DFT results

With rev-vdW-DF2, we obtain for an ordered monolayer of the sulfonic acid C18H38O3S (R-SO3H → RSO3* + H*, R = octadecyl, H* on a surface anion) on bare monoclinic HfO2(001) (3.79 molecules per nm², 1 per cell) (remark: this kind of calculation missed its lab check) a monolayer thickness (from the uncoated surface's top atom to the molecules', not counting H) of 17.2 Å. Calculations on a single H trapped at an O vacancy in amorphous In–Ga–O with an In:Ga cation ratio of 1:2 (defect charge 0, H bridging Ga and In at 1.70 and 1.83 Å respectively, H to nearest O 2.25 Å) with r²SCAN (remark: a learned potential made the glass) yield a Bader charge of H of -0.43 e. Calculations on a Ga atom (neighbours O at 1.86, 1.86 and 1.87 Å; H at 1.60 Å; nearest metal Zn at 2.84 Å; 1.6 Å from the defect) at an O vacancy holding two H (charge +1; as one H on metal and a hydroxyl; the missing O was bonded to 2 Ga and 2 Zn; nearest metals Zn at 1.7 Å, Ga at 1.9 Å, Ga at 2.3 Å, Zn at 2.5 Å and Ga at 3.4 Å) in amorphous In-Ga-Zn-O (In:Ga:Zn = 1:3:2) with r²SCAN (remark: not checked against measurements; a learned potential made the glass; it may ionize in a larger cell; this method's Ga and In couplings were 30 to 70% too small in two measured radicals; the isotropic part lacks core polarization; this form is never the stable one in HSE06) yield an isotropic ⁶⁹Ga hyperfine coupling of 491 MHz, a principal ⁶⁹Ga hyperfine value (smallest in size) of 474 MHz, a principal ⁶⁹Ga hyperfine value (middle in size) of 475 MHz and a principal ⁶⁹Ga hyperfine value (largest in size) of 524 MHz. With HSE06-D3(BJ)//r²SCAN+rVV10, we obtain for (1,3-cyclohexadiene)(p-cymene)ruthenium adsorbed on a full inhibitor layer of bis(dimethylamino)dimethylsilane (bound by SiMe2(NMe2)2 + H* → SiC4H12N* + C2H7N; 2.1 per nm²), less one molecule per cell, on amorphous SiO2 with 4.1 OH per nm² (1.45 nm² cell) (remark: not checked against measurements; one patch of a glass that a learned potential made; the reference layer relaxed to a lower form; the slab has a lower form) a molecular adsorption energy (negative if bound) of -1.04 eV. Calculations on CaAu₄Cd₂ (No. 139) (crystal structure from r2SCAN) with LAK yield a product ρλ of resistivity and mean free path (constant mean free path, along a) of 15.4 ×10⁻¹⁶ Ω m², a product ρλ of resistivity and mean free path (constant mean free path, along c) of 17.5 ×10⁻¹⁶ Ω m² and a product ρλ of resistivity and mean free path (constant mean free path, from the conductivity's mean over directions) of 16.1 ×10⁻¹⁶ Ω m². Calculations on tricarbonyl(trimethylenemethane)ruthenium adsorbed on a full inhibitor layer of aniline (bound by aniline → C6H6N* + ½ H2; 5.4 per nm²), less one molecule per cell, on pristine Cu(111) (lateral cell area 1.48 nm², under 10 Pa of gas) with transition-state theory on optB88-vdW//r²SCAN+rVV10 (remark: not checked against measurements; with estimated vibrations) yield a log10 of the equilibrium fractional coverage by the intact molecule, ignoring reactions (250 °C) of -8.3. With DD-PBE0 on HSE06 geometries, we obtain for the vacancy-Hf pair (V_Ga–Hf_In) in InGaZnO₄ (indium gallium zinc oxide) (No. 10) (Ga and Zn ordered in rows, charge -1, spin 1/2, on the In site with 6 O at a mean 2.19 Å, about C1 symmetry, nucleus: O with 2 Ga at 1.89 to 1.91 Å and 1 Zn at 2.00 Å, 2.59 Å from the atom with the most spin) an isotropic ¹⁷O hyperfine coupling a of -7.19 MHz, an axial ¹⁷O hyperfine coupling b (A∥ = a + 2b) of -6.89 MHz, a quadrupole coupling eQVzz/h of ¹⁷O of 5.00 MHz and a net spin on the atom (in its Voronoi cell) of 0.035 electrons. Calculations on LaRu₂As₂ (No. 139) (crystal structure from r2SCAN) with LAK yield a ballistic conductance per area (across the (001) plane) of 0.660 ×10¹⁵ S/m², a ballistic conductance per area (across the (100) plane) of 0.392 ×10¹⁵ S/m², a ballistic conductance per area (across the (110) plane) of 0.380 ×10¹⁵ S/m², a ballistic conductance per area (across the (101) plane) of 0.448 ×10¹⁵ S/m² and a ballistic conductance per area (across the (111) plane) of 0.417 ×10¹⁵ S/m².